## Na2HOBr (space group P21/m), neutral Li at an interstitial site (Li_i), 30-site supercell, all Δμ = 0 relative to the elemental phases
LDA results
remark: doubtful: it includes the strain energy of another functional's geometry
ΔEf: 0.68 eV

## SnVS4 (space group P21/c)
OFR2 results
remark: doubtful: it includes the strain energy of another functional's geometry
formation enthalpy: -0.56 eV/atom

## (100)-oriented Au3Lu surface (space group Pmmn), 9.8 Å thick
BEEF-vdW results
remark: doubtful: it includes the strain energy of another functional's geometry
surface energy σ: 0.90 J/m^2

## AlAu8Pd2 (space group P-1), neutral vacancy on the Au sublattice (V_Au) (site 4 of 4), 33-site supercell, all Δμ = 0 relative to the elemental phases
PET-OMAD-S (machine-learned potential) results
ΔEf: 0.66 eV

## Pb6S2Te3Se (space group Cm)
HSE06 results
remark: doubtful: it includes the strain energy of another functional's geometry
ΔH_mix relative to Pb3STe2 (P-3m1) and Pb3SSe2 (P-3m1): 5.930 meV atom⁻¹

## Pu2Ni2Sn (space group P4/mbm), (100) surface, 7.0 Å film
PBEsol results
remark: not the ground state
surface energy σ: 1.50 J/m^2

## TaW2Mo4 (space group I4mm), neutral W-on-Ta antisite, 35-atom cell, from the pure elements
HSE06 results
remark: doubtful: it includes the strain energy of another functional's geometry
ΔEf: 0.58 eV

## Ti2MnFe (space group P4/mmm), (110) surface, 6.2 Å film
r²SCAN results
remark: doubtful
mean density of states in a window of roughly ±0.2 eV centred on EF: 0.877 states/eV per atom
spin polarisation near the Fermi level: -37.50 %
largest atomic spin magnetic moment: 3.387 μ_B